crystal  space group  functional  result
Sr2Ga2O5  Pbca  HSE  calculated least direct gap 4.83 eV; calculated band gap with spin-orbit coupling 4.83 eV; density 5.05 g/cm³; energy above competing phases 8 meV/atom
Ta2Zn3Al14Si  R-3m  r²SCAN  formation energy -0.04 eV/atom
HgHfV2O8  P-1  r2SCAN+U  magnetic moment 0.00 μB/atom
ScTa2N3  P63/mmc  r²SCAN  bulk modulus 314 GPa
NiPdSi2  Pmc21  r²SCAN  density 6.90 g/cm³; energy above competing phases 29 meV/atom; cohesive energy 5.00 eV/atom; states at Fermi level 0.25 per eV per atom
Ca9Sn3N2(0001) slab  P-3m1  r²SCAN  work function 3.74 eV
Ca3Mg6SnGeSi3(001) slab  P4mm  r²SCAN  surface energy 0.54 J/m2
In4B9Se9  P-1  HSE  calculated least direct gap 1.75 eV